{"formula": "clean rutile TiO₂(110)", "case": "surface Ti atom (bonded to 5 O, and to Cl of the adsorbate; 1.3 Å below the adsorbate-free surface's top heavy atom; one of 3 alike) beside the adsorbed product of the step TiCl4 → TiCl3* + Cl*, θ = 0.87 nm⁻²", "xc": "r²SCAN on r²SCAN+rVV10 geometries", "remark": "the product may have lower forms; less sure, as electrons probably drifted into a level that the hole pulls down", "Bader charge of Ti (with the core hole, counting its charge) [e]": 2.08}
{"formula": "β-N₄Si₃", "case": "oxygen–boron defect pair (O_{N}–B_{Si}), at the N site with 3 Si neighbors (average distance 1.74 Å), spin moment 1 μB in the -1 charge state and 0 μB in the -2 charge state, with the -1 charge state in a metastable structure", "xc": "r2SCAN", "remark": "one charge is never the lowest (negative U); the pair isn't bound at some charges; from an extrapolated curve; such barriers missed their lab check, and real ones can be far lower", "classical capture barrier from the configuration-coordinate curves (hole capture at charge -2) [eV]": 0.76}
{"formula": "aqueous cleavage of the Ti-N bond of Ti(NH2)3-NHTi(NH2)3 (a cluster model of a nitrogen-rich nitride of Ti) by OH⁻", "case": "3 extra explicit H2O, [etchant] = 1 M, hydrolysis pathway", "xc": "LC-ωPBE-D3(BJ)/SMD//B3LYP-D4", "remark": "this method missed its lab check; the change with temperature is unreliable; the metal has fewer neighbors than in many solids, so may react far more easily than its film; the metal may hold too few waters; ωB97M-V's barriers on metals are below measured ones; forms with a further bridge, which can be much lower, were left out", "log10 of the Eyring rate per bond in s⁻¹ (80 °C, 1 mol/L of etchant)": 8.1}
{"formula": "c-BN", "case": "oxygen–beryllium defect pair (O_{N}–Be_{B}), charge state 0", "xc": "r2SCAN", "remark": "such values missed their lab check", "initial-state N 1s binding-energy shift from the perfect crystal (mean over 3 atoms 2.1 Å from the defect's centre) [eV]": -1.07, "initial-state N 1s binding-energy shift from the perfect crystal (mean over 2 atoms 2.7 Å from the defect's centre) [eV]": 0.20, "initial-state N 1s binding-energy shift from the perfect crystal (mean over 3 atoms 3.2 Å from the defect's centre) [eV]": 0.26}
{"formula": "amorphous ternary oxide containing indium and gallium in a mole ratio of 3 to 1", "case": "O atom (bonded to 3 In; to 3 In and 1 Ga without the defect; 1.70 Å from the defect) at an O vacancy (charge +2; the missing O was bonded to 4 In; nearest metals In at 2.1 Å, In at 2.2 Å, In at 2.4 Å, In at 2.6 Å and In at 3.5 Å)", "xc": "HSE06 on r²SCAN geometries", "remark": "such values missed their lab check; a learned potential made the glass; the structure isn't a minimum in HSE06", "quadrupole coupling C_Q of ¹⁷O [MHz]": 5.27}
{"formula": "a single Mo adatom at a close-packed step of Pd(100)", "xc": "r²SCAN+rVV10", "remark": "this method missed its lab check on barriers; the adatom is metastable, as it's lower once it enters or rearranges the surface; it may sink or react before it hops; the slab's magnetism may be an artefact", "hopping barrier on the upper terrace [eV]": 1.389, "hopping barrier along the step's foot [eV]": 0.891, "barrier for descending the step by a hop, from its upper edge [eV]": 1.403, "Ehrlich-Schwoebel barrier by a hop (descent saddle less terrace saddle) [eV]": 0.014, "barrier for descending the step by exchange, from its upper edge [eV]": 1.403, "Ehrlich-Schwoebel barrier by exchange (descent saddle less terrace saddle) [eV]": 0.014}
{"formula": "the aqueous cleavage of the Si-N bond of SiH(OH)2-NHSiH3 (a cluster model of silicon nitride) by H2F3⁻", "case": "3 further explicit waters, etchant at 1 mol/L, associative path", "xc": "LC-ωPBE-D3(BJ)/SMD//B3LYP-D4", "remark": "this method missed its lab check", "Gibbs energy of the reactant complex relative to the separated reactants (25 °C) [kJ/mol]": 20.6, "Gibbs energy of the first transition state relative to the separated reactants (Si-F forms and H transfer, 25 °C) [kJ/mol]": 50.4, "Gibbs energy of the intermediate relative to the separated reactants (adduct, 25 °C) [kJ/mol]": -3.0, "Gibbs energy of the product complex relative to the separated reactants (25 °C) [kJ/mol]": -35.7}
{"formula": "the reaction CH2OH* → HCHO* + H* on Si-terminated HfSi(210) (axes b < c < a)", "xc": "harmonic transition-state theory on rev-vdW-DF2", "remark": "this method missed its lab check on barriers", "log10 of the forward rate constant in s⁻¹ (200 °C)": 8.5, "log10 of the forward rate constant in s⁻¹ (300 °C)": 9.2, "log10 of the forward rate constant in s⁻¹ (400 °C)": 9.7, "log10 of the backward rate constant in s⁻¹ (300 °C, per site at unit coverages)": 1.4}
{"formula": "aqueous cleavage of the In-N bond of In(OH)F(H₂O)-NHIn(OH)₂(H₂O) (a cluster model of InN) by H₂O₂ (keeping its O-O bond)", "case": "microsolvated by 3 extra waters, 1 mol/L etchant, metal binds the entering ligand first", "xc": "ωB97M-V/SMD//B3LYP-D4", "remark": "this method missed its lab check; the metal has fewer neighbors than in many solids, so may react far more easily than its film; the metal may hold too few waters; ωB97M-V's barriers on metals are below measured ones; forms with a further bridge, which can be much lower, were left out", "Gibbs energy barrier at 25 °C (largest rise from the reactants or any minimum reached first, even off the path) [kJ/mol]": 69.7, "log10 of the Eyring rate per bond in s⁻¹ (25 °C, 1 mol/L of etchant)": 0.6}
{"formula": "the reactant complex of the gas-phase protolysis YCl3 + HCOOH → Y(HCOO)Cl2 + HCl", "case": "singlet", "xc": "ωB97X-D3(BJ)", "entropy at 298 K and 1 bar relative to the separated reactants [J/(mol K)]": -156.7, "total Hirshfeld charge on the first reactant's atoms [e]": -0.19}
{"formula": "α-AlF₃(011̄2) at its sixfold-coordinated site", "case": "reaction Al(NH2)2* + F* + NH3(g) → Al(NH2)3* + HF(g) at a top Al atom (originally bonded to 6 F), A = 1.92 nm² per surface cell", "xc": "rev-vdW-DF2//r²SCAN+rVV10", "remark": "not checked against measurements", "reaction energy of the ligand's uptake [eV]": 0.78}
{"formula": "antipolar orthorhombic (Pbca) Hf0.5Zr0.5O2 with Tm on 6.25% of the cation sites and compensating vacancies on 1.56% of the O sites", "case": "stress-free, one quasi-random Hf15Zr15Tm2O63 cell", "xc": "r2SCAN", "remark": "not checked against measurements", "energy relative to the polar Pca21 phase [meV per formula unit]": -9.8}
{"formula": "OH-terminated α-cristobalite SiO₂(101) with 4.9 single Si-OH groups per nm²", "case": "band of the O-H stretch of OH bonded to Si (one mode per cell) at the reacting site after the step O-HfCl3* + H2O2 → O-HfCl2(OOH)* + HCl (earlier: HfCl4 binds at O-H and loses Cl as HCl), A_cell = 1.6 nm²", "xc": "PBEsol", "remark": "such values missed their lab check in r2SCAN+rVV10; the product may have lower forms", "harmonic wavenumber [cm-1]": 3621}
{"formula": "Pca2_1 Hf₀.₅Zr₀.₅O₂(001) ferroelectric capacitor with Si-terminated CoSi₂(001) electrodes under short-circuit boundary conditions", "case": "8 cation planes thick, ordered alloy, fluorite-type CoSi2 strained to fit the film, abrupt single-domain model, polarization counted from cubic fluorite, with 1/2 O removed and 1/2 F added for each outermost cation at its top interface, polarized toward the top interface", "xc": "LDA on r²SCAN+rVV10 geometries", "remark": "not checked against measurements; the electrode is strained by up to 5.1%", "shift of the top interface's electron barrier from the stoichiometric interface's [eV]": 0.31}
{"formula": "gaseous TeMe(NHMe)", "case": "name: methyl(methylamido)tellurium", "xc": "G0W0@ωB97X-D3(BJ)//ωB97X-D3(BJ)", "binding energy of occupied level 1 (counted from the highest, with levels of like energy grouped) [eV]": 7.9}
{"formula": "hydroxylated α-phase Al₂O₃(0001) at 15.3 bridging OH per nm²", "case": "reaction O-H* + NbF5 → O-NbF4* + HF (first ligand exchange), lateral cell size 1.37 nm²", "xc": "rev-vdW-DF2//r²SCAN+rVV10", "remark": "r2SCAN+rVV10 missed its lab check on barriers; other bonds change too", "activation barrier (from the adsorbed state) [eV]": 0.79}
{"formula": "bare Ta(110) surface", "case": "ordered monolayer of the carboxylic acid C13H23F3O2 (R-COOH → RCOO* + ½ H2, R = 12,12,12-trifluorododecyl), molecular coverage 4.35 nm⁻², 1 per periodic cell", "xc": "rev-vdW-DF2", "remark": "this kind of calculation missed its lab check; such tilts were far too large; a carboxylate has bent over, and binds through its carbon too", "tilt of the tails from the surface normal [degrees]": 37}
{"formula": "hydroxylated (1̄11) surface of monoclinic HfO₂ with 2.3 terminal OH/nm² and 2.3 bridging OH/nm²", "case": "band of the Hf-O stretch of O bonded to three Hf and Si (one mode per cell) at the reacting site after the step O-H* + SiCl4 → O-SiCl3* + HCl, A_cell = 1.3 nm²", "xc": "rev-vdW-DF2", "remark": "the product may have lower forms", "mean length of the stretching bonds [Å]": 2.302}
{"formula": "Zr at the [1̄11] Σ13 (431) symmetric tilt grain boundary in bcc Mo", "case": "1 solute atom per 1.01 nm²", "xc": "RPBE", "remark": "only its sign in r2SCAN was checked against measurements", "Rice-Wang change in the work of separation per solute atom (negative if embrittling) (solute at its most stable site on either fracture surface) [eV]": -0.10}
{"formula": "gaseous CrOCl2", "case": "name: dichlorooxochromium", "xc": "G0W0@ωB97X-D3(BJ)//ωB97X-D3(BJ)", "remark": "not checked against measurements", "binding energy of occupied level 7 (counted from the highest, with levels of like energy grouped) [eV]": 13.1, "binding energy of occupied level 8 (counted from the highest, with levels of like energy grouped) [eV]": 13.5, "binding energy of occupied level 9 (counted from the highest, with levels of like energy grouped) [eV]": 13.8, "binding energy of occupied level 10 (counted from the highest, with levels of like energy grouped) [eV]": 14.2, "binding energy of occupied level 11 (counted from the highest, with levels of like energy grouped) [eV]": 14.9, "binding energy of occupied level 12 (counted from the highest, with levels of like energy grouped) [eV]": 15.1}
{"formula": "single W adatom on Ir(111) covered by one pseudomorphic Pt layer", "xc": "transition-state theory on PBEsol", "remark": "not checked against measurements; the added element's arrangement is assumed; the prefactor is assumed, and may be tenfold off", "rate per path of exchange with a surface atom (25 °C) [s⁻¹]": 7.2e-05, "rate per path of exchange with a surface atom (100 °C) [s⁻¹]": 0.23, "rate per path of exchange with a surface atom (250 °C) [s⁻¹]": 2400, "rate per path of exchange with a surface atom (400 °C) [s⁻¹]": 440000}
{"formula": "post-reaction complex of the ligand exchange SiH(OCH₃)₃ + AlH₃ → SiH₂(OCH₃)₂ + AlH₂(CH₃O) in the gas phase", "case": "S = 0", "xc": "PW6B95-D3(BJ)//ωB97X-D3(BJ)", "remark": "not checked against measurements", "enthalpy at 298 K relative to the separated reactants [kJ/mol]": -129.4}
{"formula": "hexagonal InP", "sg": "P6₃mc, No. 186", "case": "wurtzite, uniaxial tension along [101̄0], all other stress components relaxed", "xc": "r2SCAN", "lowest phonon frequency (over a small supercell's wavevectors without the translations, negative if imaginary, at 17.5% tensile strain) [THz]": 1.30}
{"formula": "MgO", "sg": "Fm-3m", "case": "Na on Mg's site, charge 0, spin 1/2, about Cs symmetry, nucleus: O with 5 Mg at 2.02 to 2.12 Å and 1 Na at 2.21 Å, 3.09 Å from the atom with the most spin, mean of 2 alike", "xc": "HSE06", "remark": "HSE06, which gave the structure, may spread the hole too far; its structure isn't quite that of the measured centre", "net p spin on the atom (in its PAW sphere) [electrons]": 0.034}
{"formula": "reaction Rh(Cp)* + H* → Rh* + CpH* on Rh(100)", "xc": "RPBE//rev-vdW-DF2", "remark": "only an estimate, as no saddle converged", "activation barrier from the separately adsorbed reactants [eV]": 2.15}
{"formula": "Mo2C", "sg": "Pbcn", "case": "Mn migration by the vacancy mechanism, on Mo's site, paired with a vacancy of Mo, axes a < c < b", "xc": "PBEsol on r²SCAN geometries", "magnetic moment of Mn (in the lowest state) [μB]": 2.06}
{"formula": "amorphous ternary oxide containing gallium and zinc in a mole ratio of 1 to 2", "case": "O atom (bonded to 1 Ga and 2 Zn at 1.83 to 1.92 Å), defect-free, melt-quenched sample 5", "xc": "r²SCAN with semicore states", "remark": "such values missed their lab check; a learned potential made the glass", "quadrupole coupling C_Q of ¹⁷O [MHz]": 3.84}
{"formula": "AlN(101̄0) with one OH on each surface Al atom and one H on each surface N atom", "case": "C atom (in C2H6In; bonded to 3 H and In; one of 2 alike) of the adsorbed product of the step O-H* + InMe3 → O-InMe2* + CH4, θ = 1.08 nm⁻²", "xc": "r²SCAN ΔSCF on r²SCAN+rVV10 geometries", "remark": "not checked against measurements; the surface is metastable, as it has a lower form; the product may have lower forms", "core-level C 1s binding-energy shift (relative to C bonded to 3 H and In in gaseous InMe3) [eV]": -0.80, "initial-state part of the C 1s shift (relative to C bonded to 3 H and In in gaseous InMe3) [eV]": 0.14, "final-state (screening) part of the C 1s shift (relative to C bonded to 3 H and In in gaseous InMe3) [eV]": -0.94}
{"formula": "3C-SiC (F-43m) with Tl on 6.25% of the C sites (3.0×10²¹ cm⁻³)", "case": "periodic array of neutral dopants, at the undoped r2SCAN lattice, no spin-orbit coupling", "xc": "LAK on r²SCAN geometries", "remark": "not checked against measurements; its carriers are neither clearly free nor bound; the valence band edge is ill-defined", "theoretical mean energy of the minority-spin Tl p level in the gap (above the valence band edge) [eV]": 1.79, "theoretical bottom of the minority-spin Tl p level in the gap (above the valence band edge) [eV]": 1.25, "theoretical top of the minority-spin Tl p level in the gap (above the valence band edge) [eV]": 2.28, "filling of the minority-spin Tl p level in the gap [%]": 64, "share on Tl of the minority-spin Tl p level in the gap [%]": 30}
{"formula": "Al8SbAs7", "sg": "F-43m", "case": "interstitial Ru, an ordered alloy, with the pure elements as reservoirs", "xc": "r²SCAN with HSE06 band edges", "remark": "a lower state may be missing; not checked against measurements", "formation energy with Fermi level in mid gap [eV]": 2.07, "most stable charge with Fermi level in mid gap [e]": 1}
{"formula": "a-In–Ga–Zn–O with cation ratio In:Ga:Zn = 10:1:1", "case": "O atom (bonded to 3 In; to 3 In and 1 Zn without the defect; 2.25 Å from the defect) at an O vacancy (charge +2; the missing O was bonded to 4 In; nearest metals In at 2.1 Å, In at 2.4 Å, In at 2.4 Å, In at 2.7 Å and In at 3.6 Å)", "xc": "r2SCAN", "remark": "not checked against measurements; a learned potential made the glass; without the cell's charged background, about 0.2 eV higher per unit of positive charge; with the core hole its sign may differ", "initial-state O 1s binding-energy shift (relative to its element's mean in the defect-free film) [eV]": 0.40, "initial-state O 1s binding-energy shift (relative to the same atom without the defect) [eV]": 0.30}
{"formula": "CH₃CH₂CCHCCHCH* → CH₃CHCCHCCHCH* + H* on Co/Si-terminated CoSi₂(110)", "xc": "r²SCAN+rVV10//rev-vdW-DF2", "remark": "the same calculation in rev-vdW-DF2 missed its lab check", "activation barrier from the adsorbed reactant [eV]": 0.40}